Within DFT-r2SCAN, NbNiRh (Amm2) is found to have an elastic tensor component C44 of 96.1 GPa, an elastic tensor component C55 of 47.6 GPa and an elastic tensor component C66 of 100 GPa.
TbTiGe (I4/mmm) was studied in DFT-r2SCAN, where its electron occupation of the 4p subshell per germanium atom equals 3.3 and its centre of gravity of the occupied Ge 4p states with respect to the Fermi energy equals -2.34 eV.
Within DFT-r2SCAN, Ca₃MoO₆ (C2/m) is found to have a ΔE_hull of 44 meV/atom, an atomisation energy per atom of 5.79 eV atom⁻¹ and a ρ_calc of 3.98 g/cc.
La₄FeSb₂S₁₀ (Pbcm) was studied in DFT-r2SCAN, where its E_form equals -1.64 eV atom⁻¹.
Within DFT-r2SCAN, Ca₂AgIn (Fm-3m) is found to have an average volume of calcium atoms by Bader partitioning of 15.3 Å³, an average volume of silver atoms by Bader partitioning of 35.0 Å³ and an average volume of indium atoms by Bader partitioning of 41.4 Å³.
Within r2SCAN+rVV10, K3TaPo2Se2 (Fmm2) is found to have a DOS effective mass md* of the conduction band of 1.2 m0, a conduction band effective density of states Nc at 300 K of 3.3e+19 cm⁻³, an energy difference between the first and second conduction bands of 0.13 eV, an effective mass (holes) of 0.71 m0, a hole DOS effective mass of 0.89 m0 and a hole effective density of states (Nv) at 300 K of 2.1e+19 cm⁻³.
Within DFT-r2SCAN, MgV2Co3Sb3 (Cc) is found to have a ratio of bulk to shear moduli (K/G) of 1.84, a speed of sound (longitudinal) of 5.74 km/s, a transverse speed of sound of 3.22 km/s, a mean acoustic wave velocity of 3.59 km/s, a ΘD of 420 K and a κph,min of 1.1 W/(m·K).
Within DFT-r2SCAN, Pd12PtCu3 (P4/mmm) is found to have a total DOS at the Fermi energy calculated with SOC of 1.23 per eV per atom.
Within r2SCAN shifted to the HSE06 gap + spin-orbit coupling, Tl₃AtF₂ (P2₁/m) is found to have a 589 nm refractive index along an indicatrix axis inclined at 3° to a of 2.81, a refractive index along the b axis at 589 nm of 2.86 and a refractive index at 589 nm for light polarized nearly perpendicular to the ab plane of 3.04.
RbHg2UCl6 (P-3m1) was studied in r2SCAN+rVV10, where its magnitude of e²qQ/h at the Cl site equals 9.10 MHz and its highest nuclear quadrupole resonance frequency of chlorine equals 4.58 MHz.
LaCuTe2 (P21/c) was studied in r2SCAN+rVV10, where its electron occupation of the 5d subshell per lanthanum atom equals 2.0, its electron occupation of the 4f subshell per lanthanum atom equals 0.2, its barycentre of the filled part of the La 4f band referenced to the valence band edge Ev equals -1.65 eV, its electron occupation of the 3d subshell per copper atom equals 9.8, its barycentre of the filled part of the Cu 3d band referenced to the valence band edge Ev equals -2.47 eV and its electron occupation of the 5s subshell per tellurium atom equals 1.7.
TiRhPdGa (I-4m2) was studied in DFT-r2SCAN, where its worst-axis resistivity scaling figure of merit ρ0 × λ equals 62.8 ×10⁻¹⁶ Ω m².
Within DFT-r2SCAN, TiTa₄Nb₄ (I4/mmm) is found to have a titanium electric field gradient (Vzz) of -0.30 ×10²¹ V/m², an EFG asymmetry parameter η at the Ti site of 0.23, a magnitude of e²qQ/h at the Ti site of 1.77 MHz, a highest nuclear quadrupole resonance frequency of titanium of 0.378 MHz, a tantalum electric field gradient (Vzz) of 1.47 ×10²¹ V/m² and an EFG asymmetry parameter η at the Ta site of 0.11.
Within DFT-r2SCAN, Ni15Zn4Al (P4/mmm) is found to have a magnetization of 0.36 T and a spin polarization at EF of -61 %.
La₂NiCu (Amm2) was studied in DFT-r2SCAN, where its nickel electric field gradient (Vzz) equals 4.08 ×10²¹ V/m², its EFG asymmetry parameter η at the Ni site equals 0.83, its magnitude of e²qQ/h at the Ni site equals 16.0 MHz, its highest nuclear quadrupole resonance frequency of nickel equals 8.87 MHz, its copper electric field gradient (Vzz) equals 5.02 ×10²¹ V/m² and its EFG asymmetry parameter η at the Cu site equals 0.74.
Within DFT-r2SCAN, ScSe (P-6m2) is found to have an unscreened free-carrier plasma energy ħω_p of 2.31 eV, a lowest of the three principal unscreened plasma energies of 2.23 eV, a lowest plasmon excitation energy of 9.16 eV, an onset of interband transitions of 0.59 eV, an αs (opaque sample) of 66 % and a luminous transmittance of a 10 nm thick film of 47 %.
Within DFT-r2SCAN, Tb₃Mn₂C₆ (P6₃/m) is found to have an E_form of -0.37 eV atom⁻¹.
Ra4LaIr3O12 (C2/m) was studied in DFT-r2SCAN, where its ΔE to next VB (same spin) equals 0.09 eV.
SrYCuSe₃ (Cmcm) was studied in DFT-HSE06, where its calculated direct gap Eg^dir equals 2.16 eV and its calculated band-gap energy (incl. SOC) equals 1.85 eV.
Ba₃Sn (P6₃/m) was studied in DFT-r2SCAN, where its modulus of rigidity equals 6.8 GPa, its Young modulus equals 16.9 GPa, its negative ratio of transverse to axial strain equals 0.25, its ρ_calc equals 4.79 g/cc, its B equals 8.2 GPa and its AU equals 3.9.
Within r2SCAN+U, MnFe(PO4)2 (Pmn21) is found to have a minimum P–O interatomic distance of 1.51 angstrom, a minimum Mn–O interatomic distance of 1.87 angstrom and a minimum Fe–O interatomic distance of 1.91 angstrom.
Within r2SCAN+rVV10, Ca2YMgTe4 (P2/m) (remark: metallic, and in good metals electrons carry most of the heat) is found to have a ratio of bulk to shear moduli (K/G) of 1.73, a speed of sound (longitudinal) of 4.18 km/s, a transverse speed of sound of 2.39 km/s, a mean acoustic wave velocity of 2.66 km/s, a ΘD of 256 K and a κph,min of 0.52 W/(m·K).
Within DFT-r2SCAN, BaAlF₅ (P2₁2₁2₁) is found to have a barium electric field gradient (Vzz) of -4.14 ×10²¹ V/m², an EFG asymmetry parameter η at the Ba site of 0.65, a magnitude of e²qQ/h at the Ba site of 23.6 MHz, a highest nuclear quadrupole resonance frequency of barium of 12.6 MHz, an aluminum electric field gradient (Vzz) of -1.46 ×10²¹ V/m² and an EFG asymmetry parameter η at the Al site of 0.13.
Within r2SCAN+U+rVV10, MgCo(OH)₂Cl₂ (P3m1) is found to have a magnesium electric field gradient (Vzz) of 1.29 ×10²¹ V/m², an EFG asymmetry parameter η at the Mg site of 0.00, a magnitude of e²qQ/h at the Mg site of 6.20 MHz, a highest nuclear quadrupole resonance frequency of magnesium of 1.86 MHz, a cobalt electric field gradient (Vzz) of 8.36 ×10²¹ V/m² and an EFG asymmetry parameter η at the Co site of 0.00.